Cs2BaNpSe4 (P2/m)
functional: r2SCAN+rVV10
distance to the convex hull: 16 meV/atom
crystal binding energy relative to isolated atoms: 4.22 eV per atom
theoretical density: 5.45 g/cm^3
DFT+SOC formation energy: -1.789 eV per atom

Tl₂PdPt₃S₆ (P-3m1)
functional: HSE06
calculated band gap E_g: 0.81 eV

C2H8Cl2MnN4O2 (Iba2)
functional: HSE06
calculated minimum direct band gap: 5.72 eV

LaMg₉Al₃ (C2/m)
functional: r²SCAN
d_NN(Al–Al): 2.87 Å
shortest Mg–Al bond length: 2.87 Å
d_NN(Mg–Mg): 2.93 Å
shortest La–Mg bond length: 3.52 Å

LaSe₂I₂ (P-1)
functional: r2SCAN+rVV10 shifted to the HSE06 gap
long-wavelength limit of the optical refractive index n_∞: 2.26
ε_inf: 5.09
index of refraction at 589 nm: 2.77
Δn (long-wavelength limit): 0.340
birefringence Δn at 589 nm: 1.065
absorption threshold for vertical transitions at α = 1 μm⁻¹: 2.06 eV

Sc₃PtGaAl₂Ge₂ (Amm2)
functional: r²SCAN
EFG V_zz (Ga): -5.25 ×10²¹ V/m²
quadrupole asymmetry parameter for gallium: 0.31
magnitude of e²qQ/h at the Ga site: 21.7 MHz
max. NQR freq. (Ga): 11.0 MHz
EFG V_zz (Al): -1.95 ×10²¹ V/m²
quadrupole asymmetry parameter for aluminum: 0.53

TbB₂C₂ (P4/mbm)
functional: r²SCAN
worst-axis resistivity scaling figure of merit ρ_0 × λ: 15.5 ×10⁻¹⁶ Ω m²

CrZrF₆ (I4/mmm)
functional: r2SCAN+U shifted to the HSE06 gap
n_o(589 nm): 1.44
n_c(589 nm): 1.46

Rb₂NaIn₃Br₆ (C2/m)
functional: r2SCAN+rVV10
energy separation ΔE to the next valence band: 0.00 eV

Cs₄VS₄ (P4₂/nmc)
functional: HSE06
calculated minimum direct band gap: 2.06 eV

Os2OBr8 (C2/m)
functional: r2SCAN+rVV10
mean atoms-in-molecules (AIM) basin volume for Os: 14.3 Å^3
mean atoms-in-molecules (AIM) basin volume for O: 12.5 Å^3
mean atoms-in-molecules (AIM) basin volume for Br: 33.9 Å^3

Ta4Nb2Sn3C3 (C2/c)
functional: r²SCAN
average Bader charge of Ta: 1.38 e
average Bader charge of Nb: 1.24 e
average Bader charge of Sn: -0.68 e
average Bader charge of C: -1.99 e